Simulation summary

Within DFT-PBEsol, NiPtBa6 (P-31c, trigonal) is found to have a minimum optical phonon frequency ω_min at the Γ point (imaginary modes negative) of 25.77 1/cm.

HfZrTiTe4Se2 (Cm) was studied in rev-vdW-DF2, where its average DOS within approximately ±0.4 eV of the Fermi level equals 0.359 states/eV per atom and its E_mix (ref. HfZrTiTe6 and HfZrTiSe6, both Cm) equals -1.520 meV atom⁻¹.

Mo2WS3Te3 (Cm, monoclinic) was studied in r²SCAN+rVV10, where its ΔEf equals -0.58 eV atom⁻¹.

Sn substituting for Al (site 2 of 3) in In2Al3P3As2 (Imm2) (1 in 15) was studied in DFT-HSE06, where its calculated largest energy gap near the Fermi level equals 1.796 eV and its calculated energy gap between occupied and unoccupied states equals 0.000 eV.

Within DFT-PBEsol, the (001) facet of alpha-Gd2S3 (15.1 Å film) is found to have an E_vac − E_CBM of 3.61 eV.

Hg2CdZnS3Se (Pm, monoclinic) was studied in DFT (LDA) (remark: doubtful: it includes the strain energy of another functional's geometry), where its E_mix (ref. Cd2Hg2S3Se and Zn2Hg2S3Se, both Pm) equals 4.215 meV atom⁻¹.

ordered Mo0.5W0.5Se3 (Amm2, orthorhombic) was studied in BEEF-vdW, where its ΔEf equals 0.03 eV atom⁻¹.

Within MGGAC, a Cr atom occupying a Ge lattice site in InCuGeO4 (Cc, monoclinic) (1 in 4) (remark: doubtful: differences from other cells or methods may come from unequal k-meshes, smearings or other settings) is found to have a largest local magnetic moment (spin contribution) of 1.978 μ_B.

Within DFT-PBEsol, Ag3Pt (P-6m2, hexagonal) is found to have a ΔEf of -0.02 eV atom⁻¹.

A Ge atom occupying an Al lattice site in AlWTa2 (P4/mmm, tetragonal) (1 in 8) was studied in DFT-r2SCAN, where its lattice parameter along the a axis equals 3.342 angstrom, its c-axis length equals 6.000 angstrom, its mean distance between the dopant and its 14 nearest neighbours equals 2.989 angstrom and its ΔV/V (per-atom volumes) equals -0.163 %.

A neutral O vacancy (site 1 of 4) in HfTiGe2O8 (Imm2) (24-atom cell, from the pure elements) was studied in r²SCAN+D3(BJ), where its formation energy E_f equals 5.04 eV.

A sheet of CoSb2O3Br2 was studied in HISS (remark: not the ground state), where its calculated largest energy gap near the Fermi level equals 4.135 eV, its calculated energy gap between occupied and unoccupied states equals 4.135 eV and its largest local magnetic moment (spin contribution) equals 2.651 μ_B.